Simulation summary

Q: What does PBE give for CoTi2Al (R3m) (keeping the CoCu2Al lattice)?
A: The average nearest-neighbor distance ⟨dNN⟩ is 2.462 Å and the mean bond length between the Ti site and its 12 nearest neighbours is 2.635 Å.

Task: estimate the PBE result for Co2VSi (Fm-3m).
Answer: N(E) within ~0.2 eV of EF 0.848 states/eV per atom, mean carrier speed at the Fermi energy 2.023 10⁵ m/s, spin polarisation in the vicinity of the Fermi level 62.65 %, arithmetic mean of the Voigt and Reuss shear moduli 92.49 GPa, Young's modulus E in the Hill approximation 243.4 GPa and elastic stiffness constant C11 291.4 GPa

Task: estimate the PBE0 result for NaSc2FeO6 (R-3).
Answer: calculated band gap 3.5 eV

Task: estimate the PBE+D3(BJ) result for Sn5MgO6 (P4mm).
Answer: hole conductivity effective mass (directional harmonic mean) 1.408 mₑ

Task: estimate the rev-vdW-DF2 result for HfTiS4 (P-3m1) (-2% biaxial strain in the (0001) plane).
Answer: lowest q = 0 optical phonon frequency ν_opt (minus sign if imaginary) 34.94 cm⁻¹

Q: What does r2SCAN give for KNaH4N2 (Pm) (remark: doubtful)?
A: The hole conductivity effective mass (directional harmonic mean) is 1.320 mₑ.

Q: What does PBEsol give for Cd2MgTe3 (I-4m2) (remark: without LO-TO splitting)?
A: The top zone-centre optical mode is 261 cm⁻¹.

Task: estimate the PET-OMat-S (machine-learned potential) result for Ti2ZrNbGe2Si6 (C222) (under biaxial strain of -0.8% in the (010) plane).
Answer: average volume per atom 15 A^3/atom

Task: estimate the PBEsol result for PtNiCu3 (R3m).
Answer: N(E) within ~0.2 eV of EF 0.760 states/eV per atom, spin polarisation in the vicinity of the Fermi level -43.31 % and largest on-site spin moment 0.433 μB

Q: What does PBE+D3(BJ) give for SnSSe (P-3m1)?
A: The a-axis length is 3.754 Å, the length of lattice vector c is 11.80 Å, the theoretical density is 5.297 g/cm³ and the average nearest-neighbor distance ⟨dNN⟩ is 2.657 Å.
In the lab, it shows a = 3.723 Å (CdI2 type (C6)).

Q: What does PET-OMat-S (machine-learned potential) give for HfZr2TiSi4 (Pm) (-1% uniaxial deformation along [001])?
A: The elastic strain energy is 1.390 meV atom⁻¹ and the tension-positive uniaxial stress is -2.662 GPa.

Q: What does vdW-DF-C09 give for NbVNi6 (C2/m) (+2% uniaxial deformation along [001])?
A: The N(E) within ~0.2 eV of EF is 0.539 states/eV per atom, the elastic strain energy is 2.603 meV atom⁻¹ and the tension-positive uniaxial stress is 3.532 GPa.

Task: estimate the PBE result for Li2Hg2Sn2Sb3As (Fmm2).
Answer: formation enthalpy -0.1 eV per atom

Q: What does PBE give for AuSbPBr (P3m1) (at 2 GPa)?
A: The average volume per atom is 23 A^3/atom.

Task: estimate the r2SCAN result for cubic hafnium oxide (Fm-3m).
Answer: effective mass of electrons 0.85 mₑ

Q: What does r2SCAN+D3(BJ) give for InB5N3P3 (Amm2)?
A: The effective mass of electrons is 0.17 mₑ.